First-principles data

formula; symmetry; system; functional; average outward displacement of the defect's nearest neighbors [Å]; largest displacement of a host atom [Å]
Zn4Se3Te; Amm2; neutral Se vacancy (site 2 of 2), 32-atom cell; DFT (r2SCAN); -0.065; 0.714
La8SbP3Te4; #166; neutral v_P, 32-atom cell; DFT (r2SCAN); 0.096; 0.115
In4TlI5; #71; neutral v_In (site 1 of 2), 30-atom cell; DFT (r2SCAN); 0.066; 0.138
PtVNb6; #139; neutral Nb_Pt, 32-atom cell; DFT (r2SCAN); -0.005; 0.027
SnAlTi4C2; #187; neutral v_Al, 32-atom cell; DFT (r2SCAN); 0.009; 0.052
Al3IrTa2; #194; neutral v_Ir, 36-atom cell; DFT (r2SCAN); -0.121; 0.147
SnPb3Se3Te; #99; neutral v_Pb (site 2 of 3), 32-atom cell; r2SCAN+rVV10; -0.005; 0.182
Ga4BAs3Sb2; #160; neutral B_Ga (site 1 of 4), 40-atom cell; DFT (r2SCAN); -0.237; 0.244